With PBEsol, we obtain for vanadium tantalum niobium carbide (V2Ta3Nb2C7) (R3m, rhombohedral) an energy of formation of -0.59 eV per atom.